- AlN, Be incorporated on the Al sublattice next to Zn incorporated on the Al sublattice: r²SCAN transition level above valence band (+1/0) -0.14 eV, transition level above valence band (0/-1) 0.38 eV, transition level above valence band (-1/-2) 1.34 eV
- NbFeSb half-Heusler, vacant Sb site: r2SCAN with HSE06 band edges zero phonon line (hole capture at charge -1) 0.71 eV, relaxation energy (hole capture at charge -1) 0.15 eV, mean phonon energy (hole capture at charge -1) 16 meV, lower bound on the Huang Rhys factor (hole capture at charge -1) 9.3, classical barrier to nonradiative capture (hole capture at charge -1) 0.51 eV, emission peak if radiative (hole capture at charge -1) 0.55 eV
- NbN$_{0.233}$S$_{0.767}$ (P$\bar{6}$m2), substitutionally disordered alloy: r²SCAN mixing energy 130.5 meV/atom, interaction parameter 1.459 eV per shared site, density 6.86 g/cm³, volume above Vegard's law 1.4 %
- Sr2ScCrAsO3 (P4/nmm), (001) surface, ending in O over Sr: r²SCAN tensile surface stress averaged over directions 1.7 N/m
- KC6O3NH2Cl2 (P-1): r2SCAN+rVV10 layer spacing in the crystal 14.54 Å, shortest contact between layers 2.34 Å
- Cu2TiTe3 (C2/m), Nb on Ti's site: r2SCAN with HSE06 band edges unpaired electrons (charge +1) 0.00, unpaired electrons (charge 0) 1
- cassiterite (SnO$_{2}$), Ce incorporated on the Sn sublattice, in the growth that favours it most: r2SCAN with HSE06 band edges formation energy with Fermi level at valence band top (charge 0) 1.42 eV
- antarcticite (CaCl$_{2}$·6H$_{2}$O), (10$\bar{1}$0) slab, top layer H, then ClH$_{2}$, from the bulk band edges: HSE06 electron affinity 1.20 eV
- Zr2Co0.25Ir0.75 (I4/mcm), random alloy: r²SCAN mixing energy 0.1 meV/atom, interaction parameter 0.001 eV per shared site, net spin moment 0.00 μB/atom, density 9.47 g/cm³, volume above Vegard's law 0.2 %
- tetragonal InAlSb$_{2}$ (I$\bar{4}$2d), (110) slab, top layer Sb, then InAl, from the bulk band edges: r2SCAN+rVV10 electron affinity 3.80 eV
- rhombohedral ZnGaAsS (R3m): r2SCAN with HSE06 band edges p type limit above valence band -0.39 eV, n type limit below conduction band 0.42 eV
- orthorhombic BaSn$_{2}$S$_{5}$ (Pccn), (010) slab, top layer S, then Sn, from the bulk band edges: HSE06 electron affinity 4.23 eV
- Cu2ZnSnS4 (I-4), Sn on Zn's site: HSE06 (remark: further charges may be stable) transition level above valence band (+2/+1) 0.59 eV, transition level below conduction band (+2/+1) 0.72 eV, transition level above valence band (+1/0) 0.79 eV, transition level below conduction band (+1/0) 0.52 eV
- tetragonal La$_{2}$Cu$_{2}$O$_{2}$TeS (P4mm), N incorporated on the S sublattice: HSE06 (remark: further charges may be stable) transition level above valence band (0/-1) 0.43 eV, transition level below conduction band (0/-1) 1.88 eV
- GaN, In incorporated on the Ga sublattice next to a vacant Ga site: r²SCAN (remark: In_Ga–v_Ga can rearrange into a lower defect) binding energy (positive if they attract) (In_Ga(0) + v_Ga(0) → In_Ga–v_Ga(0)) 0.00 eV, binding energy (positive if they attract) (In_Ga(0) + v_Ga(-1) → In_Ga–v_Ga(-1)) 0.08 eV, binding energy (positive if they attract) (In_Ga(0) + v_Ga(-2) → In_Ga–v_Ga(-2)) 0.06 eV, binding energy (positive if they attract) (In_Ga(0) + v_Ga(-3) → In_Ga–v_Ga(-3)) 0.03 eV
- orthorhombic Ca$_{2}$Al$_{2}$O$_{5}$ (Fmmm), vacant Ca site, in the growth that favours it most: r2SCAN with HSE06 band edges (remark: further charges may be stable) formation energy with Fermi level in mid gap 0.71 eV